Computed values

When tetragonal Mg$_{2}$CaBa$_{3}$ (P4/mmm) is calculated with HLE17, the DOS within ~0.4 eV of E$_{F}$ is 1.289 states/eV per atom. We ran AM05 on a Sb-for-Ge substitution (SbGe) in rhombohedral Ni$_{3}$PtGeSi$_{3}$ (R3) (1 in 4) (remark: doubtful: the average over energy may be far from the value at the Fermi level itself, and can even change the other way) and found that its DOS within ~0.4 eV of E$_{F}$ is 0.330 states/eV per atom. When a Zr-for-Ti substitution (ZrTi) (5-fold site) in tetragonal Ti$_{2}$Ge (P4/nmm) (1 in 16) is calculated with HISS, the DOS within ~0.4 eV of E$_{F}$ is 0.599 states/eV per atom. When a Pd-for-Ti substitution (PdTi) in monoclinic Au$_{4}$Ti (C2/m) (1 in 6) is calculated with hybrid DFT (HSE06), the DOS within ~0.4 eV of E$_{F}$ is 0.292 states/eV per atom. We ran hybrid DFT (HSE06) on a Li-for-Ag substitution (LiAg) in monoclinic ZnAgNiLa$_{2}$ (P2$_{1}$/m) (12.5% Li) and found that its DOS within ~0.4 eV of E$_{F}$ is 0.618 states/eV per atom. When a Ti-for-Nb substitution (TiNb) (next to 3 C) in trigonal Al$_{2}$Nb$_{4}$CN (P$\bar{3}$m1) (1 in 16) is calculated with DFT (PBEsol), the DOS within ~0.4 eV of E$_{F}$ is 0.393 states/eV per atom. When Nb substituting for Ta (next to 4 Ge and 1 Si) in Ta2V2GeSi (P4mm) (1 in 8) is calculated with HISS, the DOS within ~0.4 eV of E$_{F}$ is 0.354 states/eV per atom. We ran AM05 on L10 NiFe (P4/mmm) and found that its DOS within ~0.4 eV of E$_{F}$ is 0.827 states/eV per atom, its spin polarization near the Fermi level is -37.37 % and its maximum local spin moment is 2.638 μ_B. In the lab, Fe0.5Ni0.5 (alloy, Fm-3m) shows an ordered moment of 2.6 μB (for Fe, neutron diffraction and magnetometry). We ran DFT (PBEsol) on tetragonal Fe$_{5}$Sb$_{4}$ (I4/m) and found that its DOS within ~0.4 eV of E$_{F}$ is 0.929 states/eV per atom, its spin polarization near the Fermi level is -32.91 % and its maximum local spin moment is 2.094 μ_B. When tetragonal Zn$_{3}$FeY$_{4}$ (P4/mmm) is calculated with HSEsol, the DOS within ~0.4 eV of E$_{F}$ is 0.628 states/eV per atom, the spin polarization near the Fermi level is -4.45 % and the maximum local spin moment is 3.364 μ_B. When As substituting for Te (site 1 of 2) in Hf2Se3Te (P3m1) (1 in 8) is calculated with HISS, the DOS within ~0.4 eV of E$_{F}$ is 0.070 states/eV per atom. When a neutral Co-on-Cu antisite (CoCu) in tetragonal CuNi$_{2}$Co (P4/mmm) (32-atom cell) is calculated with SOGGA, the DOS within ~0.4 eV of E$_{F}$ is 1.042 states/eV per atom, the spin polarization near the Fermi level is -61.86 %, the total spin magnetic moment of the cell is 24.11 μ_B and the maximum local spin moment is 1.764 μ_B. When a neutral Ga vacancy (site 3 of 3) in Sc4PdGa3 (Pmm2) (32-atom cell) is calculated with hybrid DFT (HSE06), the DOS within ~0.4 eV of E$_{F}$ is 0.552 states/eV per atom. We ran r2SCAN+SOC on Ta5Ru6Cu (Immm) and found that its DOS within ~0.4 eV of E$_{F}$ is 0.707 states/eV per atom. When monoclinic NiIrSe$_{4}$ (C2/m) is calculated with HSE06+D3(BJ), the DOS within ~0.4 eV of E$_{F}$ is 0.294 states/eV per atom. When Zn substituting for Fe in FeRhCu2 (I-4m2) (1 in 8) is calculated with DFT (r2SCAN), the DOS within ~0.4 eV of E$_{F}$ is 0.482 states/eV per atom, the spin polarization near the Fermi level is -34.74 %, the total spin magnetic moment of the cell is 27.7 μ_B and the maximum local spin moment is 3.319 μ_B.